First-principles data

When a native silicon interstitial in Si (silicon) (charge +1, spin 1/2, about C3v symmetry, nucleus: Si with 4 Si at 2.35 to 2.37 Å, 4.49 Å from the atom with the most spin, mean of 3 alike) is calculated with DD-PBE0 on HSE06 geometries (remark: this charge is never the stable one; the isotropic part lacks core polarization), the ²⁹Si Fermi contact term is -59.1 MHz and the b(²⁹Si) (A∥ = a + 2b) is -2.14 MHz.
When nitrogen replacing carbon neighboring a vacancy on the carbon sublattice in 3C-silicon carbide (F4̄3m, no. 216) (3C polytype, charge 0, spin 1/2, about Cs symmetry, nucleus: Si with 3 C at 1.87 to 1.92 Å and 1 Si at 2.64 Å, with the most spin, mean of 2 alike) is calculated with PBEsol on HSE06 geometries (remark: the isotropic part lacks core polarization), the ²⁹Si Fermi contact term is -151 MHz and the b(²⁹Si) (A∥ = a + 2b) is -20.2 MHz.